Calculated properties

* La2Pd2O5 in P42/m, electron carriers: r²SCAN+SOC thermopower S with 1e+18 carriers/cm³ at 600 K -644 uV/K, thermopower S with 1e+19 carriers/cm³ at 600 K -446 uV/K, thermopower S with 1e+20 carriers/cm³ at 600 K -255 uV/K, thermopower S with 1e+21 carriers/cm³ at 600 K -105 uV/K
* MgBe2S3 in Cc, at T = 600 K: r²SCAN median MFP of heat-carrying phonons 46 nm, median heat-carrier speed 4.0 km/s, median relaxation time of heat-carrying phonons 9.4 ps